Calculated properties

[r2SCAN] diffusion of the pair of substitutional S and a vacancy on Si sites in bulk fluorite NiSi2 (remark: not checked against measurements): migration barrier Em = 1.56 eV
[optB86b-vdW on r²SCAN geometries] CoSi2 in Fm-3m, vacancy-mediated migration of Pt, starting from Pt_Si + V_Si, lowest-energy pair with Pt moved to the Co site (remark: not checked against measurements; a structure wasn't relaxed in its final electronic state; an upper bound; activation energies built on it missed their lab check): Em (3D) = 1.74 eV, peak energy of the highest impurity–vacancy exchange step, measured from the most strongly bound impurity–vacancy pair = 1.67 eV
[r2SCAN] RhSi in Pnma, Cd hopping between interstitial positions, lattice parameters b < a < c (remark: not checked against measurements): diffusion barrier along [010] = 1.65 eV, Em in the (100) plane = 1.84 eV, Em (3D) = 1.91 eV, highest saddle-point energy along the Cd diffusion path relative to bulk Cd = 5.75 eV
[HSE06] MgO in Fm-3m, Fe migration by the interstitial mechanism, path: the lowest for long-range travel, charge 0 (remark: not checked against measurements): diffusion barrier = 0.08 eV
[PBEsol on r²SCAN geometries] TaN in P-6m2, Pt hopping between interstitial positions (remark: not checked against measurements; a lower path may be missing): Em in the (001) plane = 2.73 eV, upper-bound activation energy for migration in three dimensions = 4.19 eV, highest saddle-point energy along the Pt diffusion path relative to bulk Pt = 14.82 eV, migration barrier for purely interstitial diffusion, without occupying a host lattice site = 1.59 eV
[PBEsol] diffusion of the B interstitial or interstitialcy along the Σ5 (310)[001] symmetric tilt grain boundary in diamond-cubic Si, in the +1 charge state (remark: not checked against measurements; no finite-size charge correction): migration energy barrier in the [001] direction = 0.85 eV, migration energy barrier in the [1-30] direction = 0.74 eV, lowest-direction migration energy relative to bulk = -0.39 eV
[PBEsol on r²SCAN geometries] TiSi2 in Cmcm, vacancy-mediated migration of vanadium, replacing titanium, paired with a titanium vacancy, with a < c < b (remark: not checked against measurements; an upper bound; activation energies built on it missed their lab check): diffusion barrier along [001] = 4.79 eV, upper limit of the migration energy within the (010) plane = 5.70 eV, upper-bound activation energy for migration in three dimensions = 6.80 eV, peak energy of the highest impurity–vacancy exchange step, measured from the most strongly bound impurity–vacancy pair = 4.72 eV
[RPBE on r²SCAN geometries] Ti5Si3 in P63/mcm, Ir migration by the vacancy mechanism, on Ti's site, paired with a vacancy of Ti (remark: not checked against measurements; activation energies built on it missed their lab check): diffusion barrier along [001] = 2.77 eV, upper-bound activation energy for migration in three dimensions = 3.15 eV, peak energy of the highest impurity–vacancy exchange step, measured from the most strongly bound impurity–vacancy pair = 2.36 eV
[RPBE on r²SCAN geometries] AlRu in Pm-3m, vacancy-mediated migration of Au, starting from Au_Al + V_Al, lowest-energy pair with Au moved to the Ru site (remark: not checked against measurements; a structure wasn't relaxed in its final electronic state; the lowest pair isn't fully relaxed; a lower, disordered structure isn't counted; an upper bound; activation energies built on it missed their lab check): Em (3D) = 3.12 eV, peak energy of the highest impurity–vacancy exchange step, measured from the most strongly bound impurity–vacancy pair = 1.02 eV
[r2SCAN] zinc blende ZnS in F-43m, Be hopping between interstitial positions, path: the lowest for long-range travel, charge +2 (remark: not checked against measurements): diffusion barrier = 1.30 eV, volume of migration, defined as +∂Em/∂p = 1.3 Å^3, lowest slope of migration energy vs. tensile biaxial strain in the (001) plane among hop orientations = -13 meV/%, strain derivative of the migration barrier for biaxial strain in the (001) plane (tensile positive), maximum over orientations = 2 meV/%, min. dE_m/dε over orientations (uniaxial stress ∥ [110], tensile ε > 0) = -26 meV/%, upper limit over orientations of the slope of hopping barrier versus tensile strain, uniaxial loading along [110] = 20 meV/%
[PBEsol on r²SCAN geometries] Mo2C in Pbcn, Ta hopping between interstitial positions, cell edges ordered a < c < b (remark: not checked against measurements): Em (3D) = 1.84 eV, highest saddle-point energy along the Ta diffusion path relative to bulk Ta = 6.91 eV, true interstitial energy above the ground-state configuration on a host lattice site = 0.82 eV, migration barrier for purely interstitial diffusion, without occupying a host lattice site = 1.05 eV
[PBEsol on r²SCAN geometries] AlTa2C in P6_3/mmc, vacancy-mediated migration of Zr, starting from Zr_Al + V_Al, lowest-energy pair with Zr moved to the Ta site (remark: not checked against measurements; activation energies built on it missed their lab check): Em in the (001) plane = 1.18 eV, peak energy of the highest impurity–vacancy exchange step, measured from the most strongly bound impurity–vacancy pair = 1.18 eV